Calculated properties

r²SCAN predicts that the 19 non-hydroxyl O atoms (those within 4 Å of the defect) at an O vacancy holding two H (charge 0; as one H on metal and a hydroxyl; the missing O was bonded to 3 In; nearest metals In at 2.0 Å, In at 2.1 Å, In at 2.3 Å, Zn at 3.0 Å and Zn at 3.2 Å) in amorphous InGaZnO4 (remark: not checked against measurements; a learned potential made the glass; it may ionize in a larger cell; includes a lasting rearrangement of the glass) has a mean O 1s ΔBE (initial state, same atoms, defective minus defect-free) of 0.10 eV.